Computed values

With r2SCAN shifted to the HSE06 gap, we obtain for Ba2 Hf1 O6 Th1 (I4/m, No. 87) a direct absorption onset at α = 1 μm⁻¹ of 6.10 eV, a calculated E_onset − Eg of 0.43 eV, a direct absorption onset at α = 10 μm⁻¹ of 6.69 eV, a direct optical absorption coefficient α at λ = 589 nm of 0.00 per μm and an ideal solar cell efficiency for a 0.5 μm thick absorber with direct absorption only of 0.0 %.
With r2SCAN+rVV10, we obtain for Ca3 La1 Te4 (I4/mmm, No. 139) an interband imaginary permittivity ε″ at 3 eV of 2.6 and an interband imaginary permittivity ε″ at 5 eV of 8.9.
Calculations on Ni1 Zn5 Zr6 (Immm, No. 71) with r²SCAN yield a product of resistivity and electron mean free path along the least favourable axis of 50.4 ×10⁻¹⁶ Ω m² and a transport spin polarisation of -4 %.
Calculations on CaAg2GaAl (Imm2) with r²SCAN yield a plasma frequency ωp of 5.98 eV, an rms Fermi velocity ⟨v_F²⟩^(1/2) of 7.37 ×10⁵ m/s, a figure of merit ρ0λ of 11.4 ×10⁻¹⁶ Ω m², a lowest free-carrier plasma energy of 5.65 eV, a largest principal value of ωp of 6.22 eV and an electrical resistivity times electron mean free path (ρ·λ) for transport along the best axis of 11.1 ×10⁻¹⁶ Ω m².
With r2SCAN+U, we obtain for Ca1 Mn3 O24 Sr7 Ti5 (Cm, No. 8) a magnetic moment per atom of 0.00 μB/atom.
Calculations on Fe1 O1 Te1 (Pmma, No. 51) with r2SCAN+rVV10 yield a DOS(EF) of 0.56 per eV per atom.
Calculations on Ca1 O7 P2 V1 (P21/c, No. 14) with r2SCAN+U shifted to the HSE06 gap yield a long-wavelength index of refraction of 1.68, an electronic part of the relative permittivity (εel) of 2.83, a RI at 589 nm of 1.70, a static electronic birefringence of 0.027, a Δn(589 nm) of 0.029 and an Abbe value of 63.
Calculations on Ga5 Hf1 Ir6 (Immm, No. 71) with r²SCAN yield an interband imaginary permittivity ε″ at 0.5 eV of 39, an interband imaginary permittivity ε″ at 0.75 eV of 22, an interband imaginary permittivity ε″ at 1 eV of 28, an interband imaginary permittivity ε″ at 1.25 eV of 20, an interband imaginary permittivity ε″ at 1.5 eV of 19 and an interband imaginary permittivity ε″ at 2 eV of 16.
With r²SCAN, we obtain for Sc6Si2BiSe3 (C2/m) a 11 component of the elastic stiffness tensor in Voigt notation of 155 GPa, a 12 component of the elastic stiffness tensor in Voigt notation of 35.1 GPa, a 13 component of the elastic stiffness tensor in Voigt notation of 35.1 GPa, a 22 component of the elastic stiffness tensor in Voigt notation of 136 GPa, a 23 component of the elastic stiffness tensor in Voigt notation of 58.2 GPa and a 33 component of the elastic stiffness tensor in Voigt notation of 137 GPa.
With r²SCAN, we obtain for Ag12 Al3 Zn1 (P4/mmm, No. 123) a distance between nearest silver atoms of 2.85 angstrom, a shortest Ag–Al distance of 2.85 angstrom and a shortest Ag–Zn distance of 2.85 angstrom.
With r²SCAN, we obtain for Pd1 Pt1 Y2 (P21/m, No. 11) an abs. cross section per particle volume (small sphere in water, 400–700 nm) of 20 μm²/μm³ and an abs. cross section per particle volume (small sphere in water, 700–1350 nm) of 7.7 μm²/μm³.
Calculations on Mn1 Pr1 Si2 (Cmcm, No. 63) with r²SCAN yield a distance between nearest silicon atoms of 2.38 angstrom, a shortest Mn–Si distance of 2.46 angstrom and a shortest Pr–Si distance of 3.15 angstrom.
With r²SCAN, we obtain for ZnAl2Se3S (P1) a bulk elastic modulus of 46 GPa.
Calculations on Mg2ScO2(PO4) (C2/c) with r²SCAN yield a CBM effective mass of 27.00 m0.
With r2SCAN+rVV10, we obtain for Rb2 Se1 Si1 Te2 (C2/m, No. 12) a shortest Si–Se distance of 2.35 angstrom, a shortest Si–Te distance of 2.45 angstrom and a shortest Rb–Te distance of 3.56 angstrom.
Calculations on Au1 Ru2 Zr3 (P4/mmm, No. 123) with r²SCAN yield an interband imaginary permittivity ε″ at 0.5 eV of 45, an interband imaginary permittivity ε″ at 0.75 eV of 42, an interband imaginary permittivity ε″ at 1 eV of 45, an interband imaginary permittivity ε″ at 1.25 eV of 34, an interband imaginary permittivity ε″ at 1.5 eV of 27 and an interband imaginary permittivity ε″ at 2 eV of 20.
Calculations on Be1 Na2 O6 Si2 (Fdd2, No. 43) with r2SCAN shifted to the HSE06 gap yield a direct absorption onset at α = 1 μm⁻¹ of 7.28 eV, a calculated E_onset − Eg of 0.56 eV, a direct absorption onset at α = 10 μm⁻¹ of 8.28 eV, a direct optical absorption coefficient α at λ = 589 nm of 0.00 per μm and an ideal solar cell efficiency for a 0.5 μm thick absorber with direct absorption only of 0.0 %.
With r2SCAN+rVV10 shifted to the HSE06 gap, we obtain for Al1 As1 Ga2 Se3 (Cm, No. 8) a calculated E_onset − Eg of 0.93 eV, a direct absorption onset at α = 10 μm⁻¹ of 3.15 eV, a direct optical absorption coefficient α at λ = 589 nm of 0.86 per μm and an ideal solar cell efficiency for a 0.5 μm thick absorber with direct absorption only of 17.5 %.
Calculations on La1 Ni5 Sn1 (P63/mmc, No. 194) with r²SCAN yield a magnetic moment per atom of 0.00 μB/atom.
With r²SCAN, we obtain for MgNi4Rh (F-43m) a R at λ = 450 nm of 59 %, a R at λ = 550 nm of 59 %, a R at λ = 633 nm of 59 % and a R at λ = 650 nm of 59 %.
Calculations on TiV8W3 (P3m1) with r²SCAN yield a mean Ti Bader volume of 10.5 Å3, a mean V Bader volume of 12.2 Å3 and a mean W Bader volume of 20.8 Å3.
With r²SCAN, we obtain for Ba8 In1 Ir1 Pt2 (P2/m, No. 10) a shortest Ba–Ir distance of 3.03 angstrom, a shortest Ba–Pt distance of 3.16 angstrom and a shortest Ba–In distance of 3.45 angstrom.
Calculations on CePuAl4 (F-43m) with r²SCAN yield a CIE L* of 79, a CIELAB a* of 1, a b* value of -1 and a CIELAB chroma of 2.
Calculations on Cu1 F6 Se1 (P-1, No. 2) with r²SCAN yield a K/μ of 1.21, a longitudinal elastic wave velocity (vl) of 3.64 km/s, a shear wave velocity of 2.28 km/s, a mean acoustic wave velocity of 2.52 km/s, a TD of 319 K and a theoretical minimum κL of 0.83 W/m·K.